Computed values

rSCAN run on In2Ga3PSb4 (R3m) finished: electronic density of states near the Fermi level (within about 0.2 eV) = 0.054 states/eV per atom
PBE+D3(BJ) run on cubic In3Bi (Fm-3m) finished: electronic density of states near the Fermi level (within about 0.2 eV) = 0.548 states/eV per atom
DFT (PBE) run on Sm2NiAlO6 (P4/mmm), at 4.5 GPa finished: electronic density of states near the Fermi level (within about 0.2 eV) = 1.326 states/eV per atom, spin polarisation near the Fermi level = 93.24 %, maximum local spin moment = 5.096 μ_B
DFT (PBEsol) run on tetragonal ErCoAuB2 (I-4m2) finished: electronic density of states near the Fermi level (within about 0.2 eV) = 1.625 states/eV per atom, spin polarisation near the Fermi level = -62.71 %, maximum local spin moment = 2.617 μ_B